Q: What does r2SCAN + a Boltzmann-Landauer line model give for a polycrystalline θ-CuAl2 interconnect line with no liner (trench twice as deep as wide, 295 K, diffuse walls, grains as long as the conductor is wide) (remark: not checked against measurements; some of the line model's inputs missed their lab checks; the grain boundaries' resistance may not be converged)?
A: The ρ$_{tot}$ (8 nm trench) is 24.0 μΩ cm, the ρ$_{tot}$ (10 nm trench) is 20.3 μΩ cm, the ρ$_{tot}$ (15 nm trench) is 15.3 μΩ cm, the ρ$_{tot}$ (20 nm trench) is 12.8 μΩ cm and the ρ$_{tot}$ (50 nm trench) is 8.31 μΩ cm.

Q: What does r2SCAN + a Boltzmann-Landauer line model give for a polycrystalline fcc Ir interconnect line with no liner (aspect ratio of 2, T = 295 K, totally diffuse walls, grain length matching line width) (remark: not checked against measurements; some of the line model's inputs missed their lab checks; the functionals differ widely on the bulk resistivity)?
A: The ρ$_{tot}$ (8 nm trench) is 15.6 μΩ cm, the ρ$_{tot}$ (10 nm trench) is 13.4 μΩ cm, the ρ$_{tot}$ (15 nm trench) is 10.4 μΩ cm, the ρ$_{tot}$ (20 nm trench) is 8.96 μΩ cm and the ρ$_{tot}$ (50 nm trench) is 6.35 μΩ cm.